With r2SCAN meta-GGA, we obtain for a disordered solid solution of Ba0.5Sr1.5CuO3 (space group #71) a mixing energy of 13.8 meV/atom, an interaction parameter of 0.220 eV per shared site, a net spin moment of 0.00 μB/atom, a density of 5.70 g/cm³ and a volume above Vegard's law of 0.2 %.
With DD-RSH-CAM, we obtain for a thulium-on-silver antisite defect in orthorhombic TmAgSe2 (space group #19) (remark: further charges may be stable; 4f levels left out) a transition level above valence band (+2/+1) of 1.78 eV and a transition level below conduction band (+2/+1) of 0.51 eV.